Q: What does r2SCAN give for tetragonal Ca<sub>2</sub>ScRh<sub>4</sub>Sb<sub>3</sub> (P-4m2, #115)?
A: The colour CIELAB (L*) is 73, the colour CIELAB (a*) is 2, the colour CIELAB (b*) is 0.00 and the colour CIELAB (C*) is 2.

Task: estimate the r2SCAN+U result for triclinic MgMnB<sub>2</sub>O<sub>5</sub> (P-1, #2).
Answer: gap slope with pressure 18.7 meV/GPa, theoretical gap slope with log volume -2.15 eV, theoretical least direct gap slope with log volume -2.02 eV, log moment slope with log volume 0.07 and hydrostatic bulk modulus 115 GPa

Q: What does r2SCAN shifted to the HSE06 gap give for scheelite-type gadolinium vanadate?
A: The refractive index at 589 nm (across c) is 2.28 and the refractive index at 589 nm (along c) is 2.17.

Q: What does r2SCAN+U give for orthorhombic Li<sub>5</sub>NiF<sub>8</sub> (Cmmm, #65)?
A: The electrons per atom (filled shells, Ni 3d) is 7.9, the band centre from the valence band top (filled shells, Ni 3d) is -3.16 eV, the electrons per atom (filled shells, F 2p) is 5.7 and the band centre from the valence band top (filled shells, F 2p) is -2.45 eV.

Task: estimate the HSE06 result for monoclinic CaPuBr<sub>4</sub> (C2/m, #12).
Answer: theoretical band gap 1.07 eV

Q: What does r2SCAN give for Ta4CoRh5 (P-1)?
A: The volume is 15.0 Å³ per atom.

Task: estimate the r2SCAN+U result for monoclinic BaMo<sub>2</sub>O<sub>3</sub>(PO<sub>4</sub>)(P<sub>2</sub>O<sub>7</sub>) (Cc, #9).
Answer: mean Bader charge (Ba) 1.74 e, mean Bader charge (Mo) 2.85 e, mean Bader charge (P) 3.90 e and mean Bader charge (O) -1.37 e

Q: What does r2SCAN+rVV10 give for monoclinic C<sub>9</sub>H<sub>6</sub>Cl<sub>3</sub>NO (P2<sub>1</sub>/c, #14)?
A: The electrons per atom (filled shells, C 2p) is 2.6, the band centre from the valence band top (filled shells, C 2p) is -5.10 eV, the electrons per atom (filled shells, H 1s) is 0.7, the band centre from the valence band top (filled shells, H 1s) is -5.79 eV, the electrons per atom (filled shells, O 2p) is 4.6 and the band centre from the valence band top (filled shells, O 2p) is -3.69 eV.